Calculated properties

Ga2SSeTe (Cm, monoclinic), P-on-S substitution (P_{S}), 1 in 6 | vdW-DF2 | energy of substitution 1.2 eV
HgCd3Se2Te2 (Cmm2, orthorhombic), S-on-Te substitution (S_{Te}), 1 in 8 | HSE06 | energy of substitution -0.2 eV
HfSi2 (C2/c, monoclinic), Ga-on-Hf substitution (Ga_{Hf}), 1 in 10 | PBEsol | energy of substitution 4.0 eV
Co4Zr3Ge4 (C2/m, monoclinic), Zn-on-Co substitution (Zn_{Co}), 1 in 12 | HSE06 | energy of substitution -0.1 eV
CuInSiO4 (Imma), Al substituting for Si, 1 in 6 | optB86b-vdW (remark: doubtful: it includes the strain energy of another functional's geometry) | energy of substitution -0.2 eV
NiFe3 (I4/mmm, tetragonal), Au-on-Fe substitution (Au_{Fe}) (site 1 of 2), 1 in 27 | SevenNet-0 (machine-learned potential) | energy of substitution 1.1 eV
Cu4Sc3Si4 (C2/m, monoclinic), Al-on-Si substitution (Al_{Si}) (3-fold site), 1 in 12 | r²SCAN | energy of substitution 1.1 eV
AgCaAsO4 (I-4, tetragonal), Sr-on-Ca substitution (Sr_{Ca}), 1 in 4 | MACE-MPA-0 (machine-learned potential) | energy of substitution 0.2 eV
epsilon-In2S3, Bi-on-S substitution (Bi_{S}), 1 in 18 | PBEsol (remark: doubtful) | energy of substitution 2.5 eV
SnGe6Si (I-4, tetragonal), Al-on-Ge substitution (Al_{Ge}) (site 2 of 3), 1 in 24 | r2SCAN+rVV10 | energy of substitution 0.3 eV
CoGa2 (Fddd), Ni substituting for Co, 1 in 12 | PBEsol | energy of substitution -0.3 eV
NaBa2Ta3O9 (P-3m1), S substituting for O (4-fold site), 1 in 18 | HSE06 | energy of substitution 3.6 eV
Zn4Hg3Te7 (Cm, monoclinic), Cu-on-Zn substitution (Cu_{Zn}) (site 4 of 4), 1 in 12 | HSE06 (remark: doubtful: it includes the strain energy of another functional's geometry) | energy of substitution 1.3 eV
InGa6As6Sb (Cm), Si substituting for Ga (site 5 of 6), 1 in 18 | SevenNet-l3i5 (machine-learned potential) | energy of substitution 0.8 eV
Ir2MnTa (P4/mmm, tetragonal), Nb-on-Ta substitution (Nb_{Ta}), 1 in 8 | r²SCAN (remark: doubtful: it includes the strain energy of another functional's geometry) | energy of substitution 0.2 eV
Cu2LaSb2S2O4 (Fmmm, orthorhombic), Zn-on-Cu substitution (Zn_{Cu}), 1 in 6 | rVV10 | energy of substitution -0.9 eV